First-principles data

* alpha-Al2O3, Hg_{Al}, total spin moment of 0 μB in the -1 charge state and 1 μB in the -2 charge state: r2SCAN (remark: such values missed their lab check) relaxation energy (charge -1, from the geometry of charge -2) 1.34 eV, Huang Rhys factor (charge -1, from the geometry of charge -2) 26, effective phonon energy (charge -1, along the -1/-2 configuration coordinate) 43 meV, effective phonon energy (charge -2, along the -1/-2 configuration coordinate) 40 meV, emission width at 0 K (hole capture at charge -2) 0.67 eV
* ZrHfO4 in Pc, monoclinic, La_{Hf}, total spin moment of 1 μB in the 0 charge state and 0 μB in the -1 charge state: HSE06 (remark: the same atoms are lower as another defect; from an extrapolated curve; such values missed their lab check) relaxation energy (charge 0, from the geometry of charge -1) 1.06 eV, Huang Rhys factor (charge 0, from the geometry of charge -1) 32
* monoclinic HfO2 in P2_1/c, monoclinic, V_{Hf}–V_{O}, O site surrounded by 3 Hf atoms averaging 2.08 Å away, m_tot(q = -2) = 0 μB, m_tot(q = -3) = 1 μB, q = -3 not in its ground-state configuration: HISS (remark: such values missed their lab check) relaxation energy (charge -2, from the geometry of charge -3) 1.56 eV, Huang Rhys factor (charge -2, from the geometry of charge -3) 52, effective phonon energy (charge -2, along the -2/-3 configuration coordinate) 27 meV, effective phonon energy (charge -3, along the -2/-3 configuration coordinate) 27 meV
* diamond cubic Si in Fd-3m, Pt on Si's site next to Sb on Si's site, net spin 1 μB at charge 0 and 0 μB at charge -1: DD-r2SCAN (remark: the spin is unsure; such values missed their lab check) relaxation energy (charge 0, from the geometry of charge -1) 0.19 eV, Huang Rhys factor (charge 0, from the geometry of charge -1) 14, effective phonon energy (charge 0, along the 0/-1 configuration coordinate) 13 meV, relaxation energy (charge -1, from the geometry of charge 0) 0.16 eV, Huang Rhys factor (charge -1, from the geometry of charge 0) 11, effective phonon energy (charge -1, along the 0/-1 configuration coordinate) 15 meV